## MnCu₃ (Pm-3m, cubic)
r2SCAN results
mass density: 8.23 g/cm³
formation energy with respect to competing phases: 51 meV atom⁻¹
atomization energy per atom: 3.72 eV/atom
electronic DOS g(E_F): 0.45 per eV per atom

## orthorhombic BiF₃
r2SCAN results
mass density: 7.94 g/cm³
formation energy with respect to competing phases: -314 meV atom⁻¹
atomization energy per atom: 3.84 eV/atom
experiment: BiF3 (cubic, Fm-3m): density = 8.3 g/cm³ (298 K); BiF3 (phase not stated): cohesive energy = 3.47 eV per atom (heats of formation)

## ThHg₂Sn (P4/mmm, tetragonal)
r2SCAN results
mass density: 12.03 g/cm³
formation energy with respect to competing phases: -1 meV atom⁻¹
atomization energy per atom: 2.91 eV/atom
electronic DOS g(E_F): 0.43 per eV per atom

## SrPbMnS₄ (Fdd2, orthorhombic)
r²SCAN+U results
mass density: 4.33 g/cm³
formation energy with respect to competing phases: 139 meV atom⁻¹

## ErVO₄ (I4₁/amd, tetragonal)
r2SCAN results
mass density: 6.03 g/cm³
formation energy with respect to competing phases: -160 meV atom⁻¹

## LaBi₂O₄Br (P2₁/c, monoclinic)
r2SCAN results
mass density: 7.58 g/cm³
formation energy with respect to competing phases: 6 meV atom⁻¹
atomization energy per atom: 4.77 eV/atom

## Ta₄Mn₃Os (Pmmm, orthorhombic)
r2SCAN results
mass density: 15.31 g/cm³
formation energy with respect to competing phases: 19 meV atom⁻¹
atomization energy per atom: 6.41 eV/atom
electronic DOS g(E_F): 0.24 per eV per atom

## LaMnN2 (Pmmn)
r2SCAN results
mass density: 6.80 g/cm³
formation energy with respect to competing phases: -40 meV atom⁻¹